Simulation summary

| Compound | System | Theory | Remark | Highest occupied level of the slab (before the step, relative to vacuum) [eV] | Lowest unoccupied level of the slab (before the step, relative to vacuum) [eV] |
|---|---|---|---|---|---|
| amorphous SiO2 surface with 1.4 free OH/nm² | etch step (*O)3Si(OH) + HF(g) + NH3(g) → (*O)3SiF + H2O(g) + NH3(g) (HF replacing OH, with NH3 as the proton's relay), at the Si atom initially coordinated to four O atoms at 1.62, 1.64, 1.64 and 1.66 Å, breaking the 1.62 Å bond, 1.45 nm² supercell | r2SCAN+rVV10 | one patch of a glass that a learned potential made; one site of one small amorphous model; the surface is metastable, as it has a lower form | -8.00 | -2.22 |